tetragonal IrO2 (iridium oxide) (space group P42/mnm), Au interstitial / RPBE on r2SCAN geometries (remark: not checked against measurements) / solution energy (against bulk Au): 6.99 eV
hexagonal V2AlC (vanadium aluminum carbide) (space group P63/mmc), Ni substitutional on vanadium / PBEsol on r2SCAN geometries (remark: not checked against measurements) / solution energy (against bulk Ni and bulk V): 1.78 eV
Mo3Si (space group Pm-3n), Cu on Mo's site / r2SCAN (remark: not checked against measurements) / solution energy (against bulk Cu and bulk Mo): 1.97 eV
hexagonal NbB2 (niobium boride) (space group P6/mmm), Al interstitial / RPBE on r2SCAN geometries (remark: not checked against measurements; it pushes an atom of B off its site) / solution energy (against bulk Al): 7.78 eV